Computed values

When Au on the Cu site (site 1 of 3) in Mg$_2$YCu$_9$ [R-3m, no. 166] (11.1% Au doping) is calculated with HSE06, the density of electronic states g(E) within roughly 0.4 eV on either side of the Fermi level is 0.348 states/eV per atom.